| compound | symmetry | system | functional | result | observed |
|---|---|---|---|---|---|
| Ag5Zn3 | Pm | - | SevenNet-0 (machine-learned potential) | modulus of rigidity (Hill average) 11.72 GPa; modulus of elasticity (Hill average) 33.57 GPa | - |
| HfZn4GeSi2N8 | P1 | - | PET-OMat-S (machine-learned potential) | modulus of rigidity (Hill average) 85.33 GPa; modulus of elasticity (Hill average) 218.0 GPa; Poisson's ratio (Voigt–Reuss–Hill average) 0.277; longitudinal sound speed in the polycrystalline material 6.752 km/s; isotropic aggregate V_S 3.748 km/s; elastic Debye temperature θ_D 548.5 K | - |
| NaCl-type silver(I) iodide | - | - | PET-OMAD-S (machine-learned potential) | modulus of rigidity (Hill average) 12.38 GPa; modulus of elasticity (Hill average) 33.87 GPa; C11 69.29 GPa; C12 29.22 GPa; C44 8.88 GPa; Poisson's ratio (Voigt–Reuss–Hill average) 0.367 | AgI (wurtzite, P63mc): shear modulus 4.39 GPa (298 K, Hill average of measured single-crystal constants, ultrasonic pulse); AgI (β, P63mc): Young's modulus 12 GPa, Poisson's ratio 0.4 |
| silicon disulfide | P42/nmc | - | PBE+D3(BJ) | modulus of rigidity (Hill average) 21.28 GPa; modulus of elasticity (Hill average) 53.36 GPa; energy relative to the I-42d phase 39.92 meV/atom | - |
| YSc2GaN4 | P4/mmm | on the lattice of YSc2InN4 | PBE | modulus of rigidity (Hill average) 100.6 GPa; modulus of elasticity (Hill average) 240.8 GPa; C11 301.7 GPa; C12 23.04 GPa; C13 88.28 GPa | - |
| LiGaSn2O6 | R3 | - | SevenNet-0 (machine-learned potential) | modulus of rigidity (Hill average) 54.10 GPa; modulus of elasticity (Hill average) 142.9 GPa; C11 235.4 GPa; C12 106.6 GPa; C13 77.28 GPa; C33 207.2 GPa | - |
| AlInScN3 | C2/c | - | PET-OMAD-S (machine-learned potential) | modulus of rigidity (Hill average) 121.4 GPa; modulus of elasticity (Hill average) 301.6 GPa; maximum zone-centre phonon frequency ω_max of the modelled cell 673.8 cm⁻¹; energy relative to the ordered Imm2 structure 1.736 meV/atom; Poisson's ratio (Voigt–Reuss–Hill average) 0.242; longitudinal sound speed in the polycrystalline material 7.782 km/s | - |
| HfZrSn2S8 | C2/m | - | MACE-MPA-0+D3(BJ) (machine-learned potential) | modulus of rigidity (Hill average) 25.32 GPa; modulus of elasticity (Hill average) 65.46 GPa; Poisson's ratio (Voigt–Reuss–Hill average) 0.293; longitudinal sound speed in the polycrystalline material 4.325 km/s; isotropic aggregate V_S 2.342 km/s; elastic Debye temperature θ_D 274.1 K | - |